Computed values

Formula, Space group, System, Functional, Elastic strain energy [meV per atom], Half-trace of the in-plane stress tensor (compression negative) [GPa]
Ga6InP7, "Imm2, #44", +0.8% biaxial strain in the (001) plane, DFT (PBEsol), 1.072, 1.023